DFT results

polar orthorhombic (Pca21) HfO2 with La on 6.25% of the cation sites and compensating vacancies on 1.56% of the O sites, epitaxially strained to the (001) plane of the polar phase at 0% biaxial strain, in its own lowest-energy orientation, single Hf30La2O63 SQS
functional: DFT-r2SCAN
remark: not checked against measurements
shortest edge of the pseudocubic cell: 5.057 Å
middle edge of the pseudocubic cell: 5.107 Å
longest edge of the pseudocubic cell: 5.281 Å

polar orthorhombic (Pca21) ZrO2 with In on 6.25% of the cation sites and compensating vacancies on 1.56% of the O sites, epitaxially strained to the (001) plane of the polar phase at 0% biaxial strain, in its own lowest-energy orientation, single Zr30In2O63 SQS
functional: DFT (LDA)
remark: not checked against measurements
shortest edge of the pseudocubic cell: 5.025 Å
middle edge of the pseudocubic cell: 5.049 Å
longest edge of the pseudocubic cell: 5.212 Å

polar orthorhombic (Pca21) ZrO2 with Nd on 6.25% of the cation sites and compensating vacancies on 1.56% of the O sites, epitaxially strained to the (001) plane of the polar phase at +2% biaxial strain, in its own lowest-energy orientation, single Zr30Nd2O63 SQS
functional: DFT-r2SCAN
remark: not checked against measurements
shortest edge of the pseudocubic cell: 5.044 Å
middle edge of the pseudocubic cell: 5.198 Å
longest edge of the pseudocubic cell: 5.417 Å

Ga-substituted Pbca ZrO2 (antipolar orthorhombic), Ga/(all cations) = 6.25%, compensating O vacancy site fraction = 1.56%, epitaxially strained to the (111) plane of the polar phase at -2% biaxial strain, in its own lowest-energy orientation, single Zr30Ga2O63 SQS
functional: DFT-r2SCAN
remark: not checked against measurements
shortest edge of the pseudocubic cell: 4.997 Å
middle edge of the pseudocubic cell: 5.072 Å
longest edge of the pseudocubic cell: 5.222 Å

monoclinic (P21/c) HfO2 where Al occupies 3.12% of the cation sites and H occupies 1.56% of the anion sites, fully relaxed, single Hf31AlO63H SQS
functional: DFT-PBEsol
remark: not checked against measurements
shortest edge of the pseudocubic cell: 5.094 Å
middle edge of the pseudocubic cell: 5.160 Å
longest edge of the pseudocubic cell: 5.276 Å

Ba-substituted Pbca Hf0.5Zr0.5O2 (antipolar orthorhombic), Ba/(all cations) = 3.12%, compensating O vacancy site fraction = 1.56%, epitaxially strained to the (111) plane of the polar phase at 0% biaxial strain, in its own lowest-energy orientation, single Zr16Hf15BaO63 SQS
functional: DFT-r2SCAN
remark: not checked against measurements
shortest edge of the pseudocubic cell: 5.046 Å
middle edge of the pseudocubic cell: 5.115 Å
longest edge of the pseudocubic cell: 5.280 Å

antipolar orthorhombic Pbca HfO2 with cation fractions of 6.25% silicon and 6.25% titanium, fully relaxed, single Hf28Si2Ti2O64 SQS
functional: DFT-r2SCAN
remark: not checked against measurements
shortest edge of the pseudocubic cell: 4.962 Å
middle edge of the pseudocubic cell: 5.052 Å
longest edge of the pseudocubic cell: 5.178 Å

tin-doped Hf0.5Zr0.5O2, monoclinic P21/c polymorph, 6.25% cation-site doping, epitaxially strained to the (111) plane of the polar phase at -2% biaxial strain, in its own lowest-energy orientation, single Hf15Zr15Sn2O64 SQS
functional: DFT-PBEsol
remark: not checked against measurements; the monoclinic phase is strongly distorted
shortest edge of the pseudocubic cell: 5.036 Å
middle edge of the pseudocubic cell: 5.153 Å
longest edge of the pseudocubic cell: 5.353 Å